zinc-blende GaAs (F-43m), Ga on As's site, net spin 1 μB at charge -1 and 0 μB at charge -2 | DFT-r2SCAN (remark: from an extrapolated curve; such barriers missed their lab check, and real ones can be far lower) | classical activation energy for hole capture at charge -2, from the CC diagram: 0.48 eV
alpha-quartz SiO2, phosphorus-for-silicon substitution adjacent to a carbon-for-oxygen substitution, spin magnetic moments of 1 and 0 μB in charge states 0 and -1, respectively | DFT-r2SCAN (remark: such barriers missed their lab check, and real ones can be far lower) | electron capture barrier Eb (classical, CCD, initial charge state q = 0): 0.31 eV | Marcus-theory energy barrier to electron capture, initial charge 0: 0.29 eV | Marcus activation energy for hole capture by the defect in charge state -1: 1.83 eV
hexagonal La2O3 (P-3m1), N on O's site, net spin 1 μB at charge +6 and 0 μB at charge +5, in a metastable form at charge +5 | DFT-HSE06 (remark: it has rearranged away from the named sites; one charge is never the lowest (negative U); an unsure charge correction; the host also self-traps holes; such barriers missed their lab check, and real ones can be far lower) | classical activation energy for hole capture at charge +5, from the CC diagram: 0.13 eV
rutile (TiO2), rhenium-for-titanium substitution, spin-polarized, total moment 1 μB at charge state +2 and 2 μB at charge state +1, not the lowest-energy structure but a metastable one at charge state +1 | DD-r2SCAN (remark: depends on the cell's size; the host also self-traps holes; such barriers missed their lab check, and real ones can be far lower) | classical activation energy for hole capture at charge +1, from the CC diagram: 0.57 eV | Marcus activation energy for hole capture by the defect in charge state +1: 0.58 eV
4H-SiC (P63mc), F on C's site next to a vacancy of C, on the hexagonal site of C and the quasi-cubic site of C, net spin 0 μB at charge +1 and 1 μB at charge 0, in a metastable form at charge 0 | HISS (remark: it has rearranged away from the named sites; such barriers missed their lab check, and real ones can be far lower) | electron capture barrier Eb (classical, CCD, initial charge state q = +1): 0.16 eV | Marcus-theory energy barrier to electron capture, initial charge +1: 0.10 eV | Marcus activation energy for hole capture by the defect in charge state 0: 2.19 eV
α-Al2O3, technetium-for-aluminum substitution, spin magnetic moments of 2 and 1 μB in charge states 0 and -1, respectively | DFT-HSE06 (remark: such barriers missed their lab check, and real ones can be far lower) | electron capture barrier Eb (classical, CCD, initial charge state q = 0): 0.60 eV | Marcus-theory energy barrier to electron capture, initial charge 0: 0.58 eV
sinoite (Si2N2O), germanium-for-silicon substitution, spin magnetic moments of 0 and 1 μB in charge states 0 and -1, respectively | HISS (remark: one charge is never the lowest (negative U); from an extrapolated curve; such barriers missed their lab check, and real ones can be far lower) | electron capture barrier Eb (classical, CCD, initial charge state q = 0): 0.33 eV | Marcus-theory energy barrier to electron capture, initial charge 0: 0.31 eV | Marcus activation energy for hole capture by the defect in charge state -1: 2.04 eV
monoclinic ZrO2 (P21/c), C on O's site, on the O site with 4 Zr neighbours at a mean 2.21 Å, net spin 1 μB at charge -1 and 0 μB at charge -2 | HISS (remark: one charge is never the lowest (negative U); the host also self-traps holes; from an extrapolated curve; such barriers missed their lab check, and real ones can be far lower) | classical activation energy for hole capture at charge -2, from the CC diagram: 1.76 eV